Computed values

## amorphous InGaZnO4 with a low mass density of 5.53 g cm⁻³, O atom (bonded to 2 In and 1 Ga at 1.86 to 2.13 Å), pristine, quenched model 2
r2SCAN with semicore states results
remark: such values missed their lab check; a learned potential made the glass
¹⁷O C_Q: 4.99 MHz